{"compound": "bare (110)-oriented molybdenum surface", "system": "surface Mo atom (bonded to 10 Mo, and to Cl and Ge of the adsorbate; 0.1 Å above the adsorbate-free surface's top heavy atom; one of 3 alike) beside reacted GeCl4 (split into Ge (on Mo) and 4 × Cl (on Mo)), adsorption density 0.89 nm⁻²", "method": "r2SCAN+rVV10", "remark": "other products may be lower", "d_min(Mo–Mo) [Å]": 2.65, "maximum Mo–Mo bond length [Å]": 3.18, "substrate–adsorbate bond distance d(Mo–Cl) [Å]": 2.55, "substrate–adsorbate bond distance d(Mo–Ge) [Å]": 2.84}